r2SCAN predicts that Hf4RuIr3 (space group I4/mmm) has an EFG V_zz (Hf) of 9.50 ×10²¹ V/m², an EFG asymmetry (Hf) of 0.85 and an EFG V_zz (Ru) of 0.74 ×10²¹ V/m².
HSE06 predicts that an Al substitutional complexed with a B substitutional in silicon has a binding energy for Al_Si[1−] + B_Si[1−] + h⁺ → (Al_Si–B_Si)[1−] (positive means attraction) of 0.16 eV and a binding energy for Al_Si[1−] + B_Si[1−] → (Al_Si–B_Si)[2−] (positive means attraction) of -0.27 eV.
r2SCAN gives BaAg2GeS4 (space group I222) a single-axis rms displacement u_rms (Ag, 0 K) of 0.055 Å, a single-axis rms displacement u_rms (Ba, 0 K) of 0.043 Å, a single-axis rms displacement u_rms (Ge, 0 K) of 0.042 Å and a single-axis rms displacement u_rms (S, 0 K) of 0.055 Å.
r2SCAN gives Na2Li3AuO4 (space group C2/m) an EFG V_zz (Au) of 28.5 ×10²¹ V/m² and an EFG asymmetry (Au) of 0.08.
r2SCAN gives In2Ir2O7 (space group Fd-3m) an EFG V_zz (Ir) of -8.37 ×10²¹ V/m² and an EFG asymmetry (Ir) of 0.00.
r2SCAN gives La2IrGa12 (space group P4/nbm) an EFG V_zz (Ir) of 2.14 ×10²¹ V/m² and an EFG asymmetry (Ir) of 0.00.
r2SCAN gives BaSrCa2Pd (space group P4/mmm) an EFG V_zz (Ba) of -1.16 ×10²¹ V/m², a modulus of the barium nuclear quadrupole coupling e²Qq/h of 6.62 MHz, a position of the highest-frequency peak in the barium NQR spectrum of 3.31 MHz and an EFG V_zz (Sr) of -8.86 ×10²¹ V/m².
r2SCAN predicts that NbRuPtGa (space group I-4m2) has an EFG V_zz (Pt) of 4.11 ×10²¹ V/m² and an EFG asymmetry (Pt) of 0.00.
r2SCAN predicts that MgGa9Al2 (space group P6/mmm) has an interstitial electron count per f.u. of 0.05.
r2SCAN predicts that Ce2PtGa (space group Amm2) has an EFG V_zz (Pt) of 27.5 ×10²¹ V/m², an EFG asymmetry (Pt) of 0.26 and an EFG asymmetry (Ga) of 0.09.
r2SCAN gives Ba3ReN4 (space group Pmn21) a total magnetic moment per atom of 0.00 μB per atom.
HSE06 predicts that Cr on the Si site in non-crystalline Al2SiO5 (remark: this method failed its lab check; a learned potential made the glass; HSE06 spreads holes too much in silica; the carrier often lies away from the defect) has a std. dev. of the +2/+1 charge transition level (above VBM, over sites) of 0.40 eV.
r2SCAN+rVV10 and r2SCAN gives ordered Hf0.25Zr0.75S2 (space group R-3m) a conduction-band polaron mass of 0.79 m_e.
HSE06+SOC gives K3BAs2 (space group C2/c) an intrinsic Seebeck coefficient at 900 K with DOS scattering of -580 uV/K.
r2SCAN+U+rVV10 predicts that Tl2Fe2Cl7 (space group Cm) has a total magnetic moment per atom of 0.00 μB per atom.
r2SCAN+SOC gives Fe3Co4Pt (space group P4/mmm) a m_L(Co) with spins along the c direction of 0.051 μB and a Co orbital magnetic moment (spin quantization axis along a) of 0.049 μB.